First-principles data

1. Pt2ScInTe5 in I4/mcm: r²SCAN+rVV10 volume 25.7 Å³/atom
2. MnInO3 in R3m: r²SCAN volume 11.5 Å³/atom
3. Lu2Pd3S6 in Im-3m: rev-vdW-DF2 volume 25.8 Å³/atom
4. AuVSe3 in P2/m: r²SCAN+rVV10 volume 24.1 Å³/atom
5. Ge2SiP4 in C2/m: r²SCAN+rVV10 volume 21.7 Å³/atom
6. Na14Cu2Os7Ta9O48 in R-3: r²SCAN+U volume 11.4 Å³/atom
7. TaRhZn in Cmmm: r²SCAN volume 15.2 Å³/atom
8. SrBiCoSbO6 in P21: r²SCAN+U volume 12.9 Å³/atom